Simulation summary

hydroxylated (101) face of α-cristobalite SiO2 with 4.9 OH nm⁻² present as single silanols, band of the bend of OH bonded to Si (mixed with the motion of the slab's own bonds; Si-O stretch of OH bonded to Si; the lower in wavenumber of 2 such; 2 modes per cell) at the reacting site after the step O-H* + HfCl4 → O-HfCl3* + HCl, slab model with a cell area of 1.6 nm² | rev-vdW-DF2 (remark: not checked against measurements; the product may have lower forms; less sure, as it couples to atoms that were held) | surface-normal component of the infrared intensity per cell 100 km/mol